| Crystal | Symmetry | System | Functional | Result |
|---|---|---|---|---|
| Sc₃CoAg₂ | Cmmm | neutral point defect V(Sc) (14-fold site), 36 atoms/cell | PBEsol | density of states within about 0.4 eV of the Fermi energy 0.753 states/eV per atom |
| SnHgMg₂S₃Te | Imm2 | - | PBEsol | density of states within about 0.4 eV of the Fermi energy 0.145 states/eV per atom |
| Sc₃Ru₃Ge₂Si | P6̄2m | neutral point defect Hᵢ, 27 atoms/cell | MVS | density of states within about 0.4 eV of the Fermi energy 0.311 states/eV per atom |
| Ni₂SbTe₃ | P3̄m1 | point defect Mn(Ni) (next to 6 Te), site fraction 1/12 | LDA | density of states within about 0.4 eV of the Fermi energy 0.527 states/eV per atom; near-E_F spin polarization 2.20 %; net spin magnetisation per cell 3.773 μ_B; highest spin moment of any atom 4.004 μ_B |
| Fe3Co4Pt3Ni2 | Pm | - | vdW-DF-C09 | density of states within about 0.4 eV of the Fermi energy 1.069 states/eV per atom; near-E_F spin polarization -53.77 %; highest spin moment of any atom 2.773 μ_B |
| Ti₂MnFePt₂Ga₂ | P4̄m2 | - | r²SCAN | density of states within about 0.4 eV of the Fermi energy 0.701 states/eV per atom; near-E_F spin polarization -25.88 %; highest spin moment of any atom 3.750 μ_B |
| Sc₃Zr | P6̄m2 | - | vdW-DF2 | density of states within about 0.4 eV of the Fermi energy 1.657 states/eV per atom |
| Co₅NiGe₂Si₄ | Pmm2 | - | BEEF-vdW | density of states within about 0.4 eV of the Fermi energy 0.599 states/eV per atom; near-E_F spin polarization -28.57 %; highest spin moment of any atom 0.651 μ_B |
| CaCo₂BP | I4mm | point defect Fe(Co), site fraction 1/10 | optPBE-vdW | density of states within about 0.4 eV of the Fermi energy 0.453 states/eV per atom |
| CrB-type YSi | Cmcm | Sn substituting for Si, 1 in 16 | PBEsol | density of states within about 0.4 eV of the Fermi energy 0.541 states/eV per atom |
| ErRuAuSn | I4̄m2 | - | HSE06 | density of states within about 0.4 eV of the Fermi energy 0.461 states/eV per atom; near-E_F spin polarization -0.51 %; highest spin moment of any atom 3.029 μ_B |
| L12 TiPt3 | Pm-3m | Au substituting for Pt, 1 in 24 | r2SCAN+SOC | density of states within about 0.4 eV of the Fermi energy 0.846 states/eV per atom |